Simulation summary

Compound & Case & Method & Remark & Result \\
\hline
clean α-Al₂O₃(11̄02) surface & C atom (in C2H3O2; bonded to 3 H and C) of reacted acetic acid (split into C2H3O2 (on Al) and H (on O)), areal coverage of 0.82 per square nanometer & r2SCAN+rVV10 & other products may be lower & bond length d(C-H) 1.09 Å; length of the C–C bond 1.49 Å; perpendicular height above the outermost heavy atom of the adsorbate-free substrate 3.2 Å \\
α-cristobalite SiO2(101) with 2.4 OSiMe3 and 2.4 OH per nm² & C atom (in a molecule with no bond to the surface; bonded to H, 2 C and Hf; one of 5 alike) of intact adsorbed HfCp(NMe2)3, coverage 0.61 per nm² & r2SCAN+rVV10 & one of several forms of this termination & bond length d(C-H) 1.08 Å; length of the shortest carbon–carbon bond 1.41 Å; longest C-C bond distance 1.42 Å; bond length d(C-Hf) 2.51 Å; perpendicular height above the outermost heavy atom of the adsorbate-free substrate 1.7 Å \\
(1̄11)-oriented monoclinic HfO₂ with a hydroxylated surface holding 2.3 terminal OH, 2.3 bridged OH and 2.3 H₂O per square nanometre & C atom (in C2H6Ga; bonded to 3 H and Ga; one of 2 alike) of the adsorbed product of the step O-H* + GaMe3 → O-GaMe2* + CH4, areal coverage of 0.76 per square nanometer & r2SCAN+rVV10 & the product may have lower forms & bond length d(C-H) 1.09 Å; bond length d(C-Ga) 1.96 Å; perpendicular height above the outermost heavy atom of the adsorbate-free substrate 2.3 Å \\